Task: estimate the r2SCAN ΔSCF on r2SCAN+rVV10 geometries result for a surface W atom (bonded to 10 W, and to Al of the adsorbate; level with the adsorbate-free surface's top heavy atom; one of 2 alike) beside reacted AlCl3 (split into AlCl (on W) and 2 × Cl (on W)) on clean (110) surface of tungsten (coverage = 0.88/nm2) (remark: its lab check passed, but had no case like this; other products may be lower).
Answer: EB(W 4f7/2) (EF = 0, calibrated to one experimental line) 30.93 eV, W 4f7/2 core-level shift with respect to the substrate line -0.46 eV, ΔBE_initial(W 4f7/2) vs. substrate peak -0.37 eV and final-state (screening) contribution to the W 4f7/2 binding energy shift from the substrate line -0.09 eV